gaseous NbCl5(PMe3) (name: pentachloro(trimethylphosphine)niobium) was studied in ωB97M-V without VV10//ωB97X-D3(BJ), where its dipole moment equals 5.76 D.